Task: estimate the r2SCAN result for Mn on Ti's site in anatase TiO2 in I41/amd (net spin 4 μB at charge -1 and 5 μB at charge -2) (remark: one charge would lose its carrier to a band; from an extrapolated curve; such values missed their lab check).
Answer: E(q = -2, R$_{eq}$ of q = -1) − E(q = -2, R$_{eq}$ of q = -2) 0.81 eV and electron–phonon coupling strength (Huang–Rhys factor) in charge state -2, from the geometry of charge state -1 21

Q: What does r2SCAN give for Ta on Al's site in α-Al2O3 in R-3c (net spin 2 μB at charge 0 and 3 μB at charge -1) (remark: such values missed their lab check)?
A: The E(q = 0, R$_{eq}$ of q = -1) − E(q = 0, R$_{eq}$ of q = 0) is 1.09 eV, the electron–phonon coupling strength (Huang–Rhys factor) in charge state 0, from the geometry of charge state -1 is 13, the ħΩ (charge 0, 0/-1 configuration coordinate) is 75 meV, the E(q = -1, R$_{eq}$ of q = 0) − E(q = -1, R$_{eq}$ of q = -1) is 1.05 eV, the electron–phonon coupling strength (Huang–Rhys factor) in charge state -1, from the geometry of charge state 0 is 13 and the ħΩ (charge -1, 0/-1 configuration coordinate) is 73 meV.

Task: estimate the HSE06 result for N on the O site in rutile stannic oxide (spin magnetic moments of 2 and 1 μB in charge states +1 and 0, respectively) (remark: one charge is never the lowest (negative U); from an extrapolated curve; such values missed their lab check).
Answer: E(q = +1, R$_{eq}$ of q = 0) − E(q = +1, R$_{eq}$ of q = +1) 0.90 eV and electron–phonon coupling strength (Huang–Rhys factor) in charge state +1, from the geometry of charge state 0 29

Q: What does DD-r2SCAN give for a vacancy–Si defect pair ($\mathrm{V_{As}}$–$\mathrm{Si_{As}}$) in zinc-blende gallium(III) arsenide (spin magnetic moments of 1 and 0 μB in charge states +1 and 0, respectively) (remark: one charge is never the lowest (negative U); from an extrapolated curve; such values missed their lab check)?
A: The E(q = +1, R$_{eq}$ of q = 0) − E(q = +1, R$_{eq}$ of q = +1) is 0.72 eV.

Q: What does r2SCAN give for Al on Si's site next to interstitial H in β-Si3N4 in P63/m (net spin 0 μB at charge 0 and 1 μB at charge -1, in a metastable form at charge -1) (remark: one charge is never the lowest (negative U); one charge would lose its carrier to a band; such values missed their lab check)?
A: The E(q = 0, R$_{eq}$ of q = -1) − E(q = 0, R$_{eq}$ of q = 0) is 1.81 eV, the electron–phonon coupling strength (Huang–Rhys factor) in charge state 0, from the geometry of charge state -1 is 30, the ħΩ (charge 0, 0/-1 configuration coordinate) is 57 meV, the ħΩ (charge -1, 0/-1 configuration coordinate) is 49 meV and the full width at half maximum of the emission band at 0 K for hole capture at charge -1 is 0.86 eV.

Q: What does r2SCAN give for a N–Mg defect pair ($\mathrm{N_{O}}$–$\mathrm{Mg_{Zn}}$) in IGZO (InGaZnO$_{4}$) in P2/m (cation-ordered structure, O site coordinated by 2 Ga + 2 Zn, average distance 2.03 Å, total magnetic moment 1 μB for q = +2 and 0 μB for q = +1, metastable configuration for q = +2) (remark: one charge is never the lowest (negative U); the pair isn't bound at some charges; from an extrapolated curve; such values missed their lab check)?
A: The E(q = +2, R$_{eq}$ of q = +1) − E(q = +2, R$_{eq}$ of q = +2) is 1.13 eV and the electron–phonon coupling strength (Huang–Rhys factor) in charge state +2, from the geometry of charge state +1 is 28.

Task: estimate the DD-r2SCAN result for vanadium (V, which isn't a vacancy) on Al's site in wurtzite AlN in P63mc (net spin 0 μB at charge +2 and 1 μB at charge +1) (remark: such values missed their lab check).
Answer: E(q = +2, R$_{eq}$ of q = +1) − E(q = +2, R$_{eq}$ of q = +2) 0.82 eV, electron–phonon coupling strength (Huang–Rhys factor) in charge state +2, from the geometry of charge state +1 9.2, ħΩ (charge +2, +2/+1 configuration coordinate) 84 meV, E(q = +1, R$_{eq}$ of q = +2) − E(q = +1, R$_{eq}$ of q = +1) 0.85 eV, electron–phonon coupling strength (Huang–Rhys factor) in charge state +1, from the geometry of charge state +2 9.7 and ħΩ (charge +1, +2/+1 configuration coordinate) 82 meV

Task: estimate the HISS result for N on the O site in monoclinic zirconium oxide in P2$_{1}$/c (3-fold Zr-coordinated O site, mean distance 2.09 Å, total magnetic moment 0 μB for q = +3 and 1 μB for q = +2, metastable configuration for q = +2) (remark: one charge is never the lowest (negative U); the spin is unsure; a lower electronic state was found; from an extrapolated curve; such values missed their lab check).
Answer: E(q = +2, R$_{eq}$ of q = +3) − E(q = +2, R$_{eq}$ of q = +2) 4.77 eV

Q: What does DD-r2SCAN give for P on the Si site in zircon (ZrSiO$_{4}$) (total magnetic moment 1 μB for q = -2 and 0 μB for q = -3, metastable configuration at q = -2) (remark: it has rearranged away from the named sites; one charge is never the lowest (negative U); such values missed their lab check)?
A: The E(q = -2, R$_{eq}$ of q = -3) − E(q = -2, R$_{eq}$ of q = -2) is 1.50 eV, the electron–phonon coupling strength (Huang–Rhys factor) in charge state -2, from the geometry of charge state -3 is 50, the ħΩ (charge -2, -2/-3 configuration coordinate) is 26 meV, the E(q = -3, R$_{eq}$ of q = -2) − E(q = -3, R$_{eq}$ of q = -3) is 1.69 eV, the electron–phonon coupling strength (Huang–Rhys factor) in charge state -3, from the geometry of charge state -2 is 41 and the ħΩ (charge -3, -2/-3 configuration coordinate) is 37 meV.

Q: What does DD-r2SCAN give for Ti on the Cd site in sphalerite-type cadmium telluride (spin magnetic moments of 1 and 2 μB in charge states +1 and 0, respectively) (remark: such values missed their lab check)?
A: The E(q = +1, R$_{eq}$ of q = 0) − E(q = +1, R$_{eq}$ of q = +1) is 0.26 eV, the electron–phonon coupling strength (Huang–Rhys factor) in charge state +1, from the geometry of charge state 0 is 18, the ħΩ (charge +1, +1/0 configuration coordinate) is 14 meV, the E(q = 0, R$_{eq}$ of q = +1) − E(q = 0, R$_{eq}$ of q = 0) is 0.26 eV, the electron–phonon coupling strength (Huang–Rhys factor) in charge state 0, from the geometry of charge state +1 is 18 and the ħΩ (charge 0, +1/0 configuration coordinate) is 14 meV.

Q: What does HSE06 give for Ag on the In site in bixbyite indium sesquioxide in Ia-3 (6-fold O-coordinated In site, mean distance 2.19 Å, total magnetic moment 1 μB for q = +1 and 0 μB for q = 0, metastable configuration for q = +1) (remark: such values missed their lab check)?
A: The E(q = +1, R$_{eq}$ of q = 0) − E(q = +1, R$_{eq}$ of q = +1) is 0.66 eV, the electron–phonon coupling strength (Huang–Rhys factor) in charge state +1, from the geometry of charge state 0 is 17, the ħΩ (charge +1, +1/0 configuration coordinate) is 33 meV, the E(q = 0, R$_{eq}$ of q = +1) − E(q = 0, R$_{eq}$ of q = 0) is 0.78 eV, the electron–phonon coupling strength (Huang–Rhys factor) in charge state 0, from the geometry of charge state +1 is 20 and the ħΩ (charge 0, +1/0 configuration coordinate) is 33 meV.

Q: What does DD-r2SCAN give for Si on Hf's site next to Si on Hf's site in monoclinic HfO2 in P21/c (net spin 1 μB at charge -1 and 0 μB at charge -2) (remark: one charge is never the lowest (negative U); such values missed their lab check)?
A: The E(q = -1, R$_{eq}$ of q = -2) − E(q = -1, R$_{eq}$ of q = -1) is 1.35 eV, the electron–phonon coupling strength (Huang–Rhys factor) in charge state -1, from the geometry of charge state -2 is 28, the ħΩ (charge -1, -1/-2 configuration coordinate) is 43 meV, the E(q = -2, R$_{eq}$ of q = -1) − E(q = -2, R$_{eq}$ of q = -2) is 1.20 eV, the electron–phonon coupling strength (Huang–Rhys factor) in charge state -2, from the geometry of charge state -1 is 26 and the ħΩ (charge -2, -1/-2 configuration coordinate) is 40 meV.